Calculated properties

formula & symmetry & case & method & remark & surface energy [J/m2] \\
\hline
Cu2 Sc2 Sn1(101) surface & P4/mbm, no. 127 & d$_{slab}$ = 7.8 Å & HSE06 hybrid DFT & doubtful: it includes the strain energy of another functional's geometry & 1.4 \\
Ca4AgCuN2 & Amm2 & (010) surface, 7.0 Å film & r2SCAN meta-GGA & - & 1.1 \\